Relaxed structures from a DFT study of rock-salt MgO with 2 Sc for Mg and 2 Li for Mg in 16 formula units; lowest arrangement found, stress-free

They can include metastable forms, forms that only their symmetry keeps from distorting, and reference structures, such as a clean host or a free molecule. Many lattices were held, and may come from another functional. Learned potentials proposed many of the starting structures, and made any amorphous part.

A crystal, started in the rock salt structure (2 Li, 12 Mg, 16 O and 2 Sc atoms), loosely relaxed in PBEsol with the lattice free:
32
Lattice="4.2247 4.2355 4.2368 4.2265 4.235 -4.238 -4.2253 4.2356 -4.2362" pbc="T T T"
O 0.008 8.394 -6.428
Mg 0.021 6.329 -6.328
O 0.003 6.285 -4.26
Li -0.043 8.417 -4.289
O 2.169 8.458 -4.263
Mg -2.073 6.385 -4.244
Mg 2.083 6.374 -4.24
Mg 0.024 6.336 -2.193
Mg 2.147 8.405 -2.155
O 2.112 10.566 -2.157
Mg -2.116 4.2 -2.128
O 0.004 4.216 -2.139
Mg 2.137 4.256 -2.082
O -2.061 6.33 -2.131
O 2.077 6.334 -2.144
Li 4.183 6.356 -2.127
O 0.006 8.453 -2.085
O 4.23 8.502 -2.143
O 0.005 2.091 -0.073
Mg 2.179 6.286 -0.051
Sc 6.253 6.279 -0.059
Sc 0.022 0.028 0.006
Mg 0.026 4.184 0
O 2.075 4.215 -0.023
O -0.012 6.348 -0.026
O 4.237 6.395 0.022
O 6.349 8.441 -0.025
O 2.113 8.454 -0.021
Mg 4.212 8.466 -0.044
Mg 2.097 4.223 2.036
O 2.12 6.334 2.094
Mg 4.207 6.34 2.084

A crystal, started in the rock salt structure (LiMg6ScO8), loosely relaxed in PBEsol with the lattice free:
{"group": "Fmmm", "cell": {"a": 8.503, "b": 11.957, "c": 11.96}, "sites": [["Li", "8h", 0, 0.1146, 0.5], ["Mg", "16j", 0.25, 0.25, 0.1262], ["Mg", "16m", 0, 0.1245, 0.2547], ["Mg", "16n", 0.2395, 0, 0.3753], ["O", "8i", 0, 0, 0.123], ["O", "8i", 0, 0, 0.3698], ["O", "16k", 0.25, 0.1251, 0.25], ["O", "16m", 0, 0.2456, 0.1284], ["O", "16o", 0.2444, 0.1256, 0], ["Sc", "8h", 0, 0.1309, 0]]}

A crystal, started in the rock salt structure (2 Li, 12 Mg, 16 O and 2 Sc atoms), loosely relaxed in PBEsol with the lattice free:
32
Lattice="4.2299 4.2385 4.2391 4.2282 4.2353 -4.2341 -4.2271 4.2324 -4.2358" pbc="T T T"
O 2.065 10.511 -6.346
O -0.002 6.337 -4.28
Mg 2.09 6.344 -4.273
Sc 2.146 10.579 -4.327
O 2.109 4.212 -4.198
Mg -2.09 6.336 -4.175
O 4.225 6.34 -4.233
Mg -0.022 8.41 -4.158
Mg 4.242 8.444 -4.194
O 2.114 8.467 -4.241
O 4.217 10.574 -4.185
Li -0.017 6.422 -2.167
O -2.118 2.155 -2.123
Mg -2.102 4.206 -2.146
O 0.01 4.159 -2.118
O 4.206 4.223 -2.12
Sc 2.08 4.27 -2.096
O 2.157 6.328 -2.119
Mg 4.234 6.382 -2.142
Mg 2.091 8.426 -2.099
O 0.053 8.502 -2.117
O 4.16 8.455 -2.117
Mg 4.276 10.535 -2.097
Mg 0.023 8.467 -0.067
O 2.108 4.225 -0.034
Mg 2.096 6.349 0.036
O 4.238 6.342 -0.006
O 2.112 8.458 0.004
Mg 4.2 8.499 -0.029
Li 2.151 4.252 2.084
Mg 4.176 6.301 2.134
O 6.342 6.363 2.101

A crystal, started in the rock salt structure (LiMg6ScO8), loosely relaxed in PBEsol with the lattice free:
{"group": "Cm", "cell": {"a": 11.971, "b": 8.481, "c": 8.457, "beta": 134.92}, "sites": [["Li", "2a", 0.0103, 0, 0.0123], ["Li", "2a", 0.242, 0, 0.0019], ["Mg", "2a", 0.0039, 0, 0.5031], ["Mg", "2a", 0.2442, 0, 0.489], ["Mg", "2a", 0.2548, 0.5, 0.0008], ["Mg", "2a", 0.4942, 0, 0.4944], ["Mg", "4b", 0.0059, 0.2456, 0.7555], ["Mg", "4b", 0.2483, 0.25, 0.7539], ["Mg", "4b", 0.2494, 0.2397, 0.2441], ["Mg", "4b", 0.4949, 0.2558, 0.2453], ["O", "2a", 0.0061, 0.5, 0.2543], ["O", "2a", 0.2413, 0.5, 0.7402], ["O", "2a", 0.2474, 0.5, 0.2493], ["O", "2a", 0.2506, 0, 0.7429], ["O", "2a", 0.2549, 0, 0.2604], ["O", "2a", 0.4951, 0.5, 0.7382], ["O", "2a", 0.4998, 0, 0.7513], ["O", "2a", 0.4999, 0.5, 0.2561], ["O", "4b", 0.2497, 0.2567, 0.9997], ["O", "4b", 0.25, 0.2514, 0.5007], ["O", "4b", 0.499, 0.2448, 0.9992], ["O", "4b", 0.4997, 0.2501, 0.4998], ["Sc", "2a", 0.2561, 0.5, 0.5123], ["Sc", "2a", 0.4937, 0, 0.9943]]}

A crystal, started in the rock salt structure (LiMg6ScO8), loosely relaxed in PBEsol with the lattice free:
{"group": "C2/m", "cell": {"a": 11.985, "b": 8.46, "c": 8.456, "beta": 134.83}, "sites": [["Li", "4i", 0.1172, 0, 0.2441], ["Mg", "4i", 0.1194, 0, 0.7435], ["Mg", "4i", 0.1303, 0.5, 0.2554], ["Mg", "8j", 0.1186, 0.2457, 0.9988], ["Mg", "8j", 0.1298, 0.2443, 0.4994], ["O", "4i", 0.118, 0.5, 0.4947], ["O", "4i", 0.1248, 0.5, 0.9983], ["O", "4i", 0.1248, 0, 0.5059], ["O", "4i", 0.1295, 0, 0.9976], ["O", "8j", 0.1251, 0.2565, 0.2501], ["O", "8j", 0.1254, 0.2512, 0.7505], ["Sc", "4i", 0.1317, 0.5, 0.7563]]}

A crystal, started in the rock salt structure (LiMg6ScO8), relaxed in PBEsol with the lattice free:
{"group": "C2/m", "cell": {"a": 8.415, "b": 11.994, "c": 7.325, "beta": 124.98}, "sites": [["Li", "4g", 0, 0.3702, 0], ["Mg", "4g", 0, 0.1298, 0], ["Mg", "4i", 0.1279, 0, 0.7469], ["Mg", "8j", 0.1271, 0.2472, 0.7534], ["Mg", "8j", 0.2477, 0.1277, 0.5026], ["O", "4h", 0, 0.1249, 0.5], ["O", "4h", 0, 0.3764, 0.5], ["O", "4i", 0.1261, 0, 0.2488], ["O", "4i", 0.1311, 0.5, 0.2642], ["O", "8j", 0.1276, 0.247, 0.2554], ["O", "8j", 0.2463, 0.1244, 0.0005], ["Sc", "4i", 0.1226, 0.5, 0.7624]]}

A crystal, started in the rock salt structure (LiMg6ScO8), relaxed in r2SCAN+rVV10 with the lattice free:
{"group": "C2/m", "cell": {"a": 8.381, "b": 11.944, "c": 7.293, "beta": 124.96}, "sites": [["Li", "4g", 0, 0.3699, 0], ["Mg", "4g", 0, 0.1301, 0], ["Mg", "4i", 0.1274, 0, 0.7464], ["Mg", "8j", 0.1271, 0.2471, 0.7533], ["Mg", "8j", 0.2473, 0.1279, 0.5027], ["O", "4h", 0, 0.1249, 0.5], ["O", "4h", 0, 0.3755, 0.5], ["O", "4i", 0.1254, 0, 0.2488], ["O", "4i", 0.1324, 0.5, 0.2646], ["O", "8j", 0.1276, 0.247, 0.2555], ["O", "8j", 0.2455, 0.1249, 0.9995], ["Sc", "4i", 0.1228, 0.5, 0.7629]]}

A crystal, started in the rock salt structure (LiMg6ScO8), relaxed in LDA with the lattice free:
{"group": "C2/m", "cell": {"a": 8.322, "b": 11.854, "c": 7.239, "beta": 124.98}, "sites": [["Li", "4g", 0, 0.3702, 0], ["Mg", "4g", 0, 0.1299, 0], ["Mg", "4i", 0.1277, 0, 0.7469], ["Mg", "8j", 0.1271, 0.2473, 0.7534], ["Mg", "8j", 0.2477, 0.1278, 0.5028], ["O", "4h", 0, 0.1249, 0.5], ["O", "4h", 0, 0.376, 0.5], ["O", "4i", 0.1257, 0, 0.2489], ["O", "4i", 0.1315, 0.5, 0.2636], ["O", "8j", 0.1275, 0.2471, 0.2552], ["O", "8j", 0.2461, 0.1247, 0.9999], ["Sc", "4i", 0.1226, 0.5, 0.7627]]}
